DFT results

| compound | symmetry | case | theory | remark | IP [eV] |
|---|---|---|---|---|---|
| La2AsSb | #194 | (11-20) facet, film 4.4 angstroms in thickness | r²SCAN | - | 3.87 |
| NdTeCl | #129 | (001) facet, film 8.0 angstroms in thickness | GGA-PBEsol | - | 5.64 |
| AgSbS2 | #62 | (100) facet, film 15.4 angstroms in thickness | r²SCAN | - | 5.71 |
| Hf2PtSe4Te2 | #8 | ultrathin sheet, 2 monolayers | r2SCAN+D3(BJ) | doubtful | 5.01 |
| Ga5N2P3 | #44 | (100) facet, film 7.1 angstroms in thickness | r2SCAN+D3(BJ) | - | 5.66 |
| Na2LiCoH6 | #164 | (11-20) facet, film 10.0 angstroms in thickness | rev-vdW-DF2 | - | 4.34 |
| SnGe4Se2Te3 | #160 | (11-20) facet, film 6.2 angstroms in thickness | HSE06 | doubtful: the cell's symmetry or starting geometry may have kept it from a lower structure | 5.15 |
| ZrGe2O6 | #162 | (10-11) facet, film 12.4 angstroms in thickness | HSEsol | - | 8.30 |
| Mg2HgZnS4 | I-42m | (100) surface, 8.5 Å film | HSE06 | - | 6.39 |
| KCaAs | #129 | (100) facet, film 10.1 angstroms in thickness | HSE06 | - | 3.54 |
| Cd5Se3Te2 | #160 | (010) facet, film 4.4 angstroms in thickness | r²SCAN | - | 5.83 |
| CaZnPH | #186 | (11-20) facet, film 9.9 angstroms in thickness | GGA-PBEsol | - | 4.07 |
| Ge3Si | P21/m | (110) surface, 10.1 Å film, hydrogen-capped | HLE17 | - | 6.02 |
| La3CuO6 | #10 | (110) facet, film 12.6 angstroms in thickness | r²SCAN | - | 5.34 |
| ZnVO3 | Cmcm | (010) surface, 20.3 Å film | GGA-PBEsol | - | 5.06 |
| Cd2ZnTe3 | C2 | (100) surface, 6.7 Å film | GAM | - | 5.19 |